Computed values

Formula & Case & Functional & Remark & Result \\
\hline
bare InP(111)A-(2×2) & reaction SiH4(g) → SiH3* + H* (dissociative adsorption; SiH3 goes to the P atom and H to the In atom) at two bonded surface atoms (bare In and bare P), 1.80 nm² cell & r2SCAN+rVV10 & this method missed its lab check on barriers & activation barrier (from the adsorbed state) 1.01 eV; transition-state energy (relative to the separated reactants) 0.76 eV; reverse barrier 0.86 eV; overall barrier (largest rise from any state to a later one) 1.01 eV \\
pristine copper (100) substrate & C atom (bonded to 3 C and Ru) of intact adsorbed Ru(EtCp)2, coverage 0.99 per nm² & r2SCAN ΔSCF on r2SCAN+rVV10 geometries & not checked against measurements; partly dissociated, with a bond stretched by over 18% & core-level C 1s binding-energy shift (relative to C bonded to 3 C and Ru in gaseous Ru(EtCp)2, after adding the adsorbate-free surface's work function) -0.45 eV; initial-state part of the C 1s shift (relative to C bonded to 3 C and Ru in gaseous Ru(EtCp)2, after adding the adsorbate-free surface's work function) 1.75 eV; final-state (screening) part of the C 1s shift (relative to C bonded to 3 C and Ru in gaseous Ru(EtCp)2, after adding the adsorbate-free surface's work function) -2.20 eV \\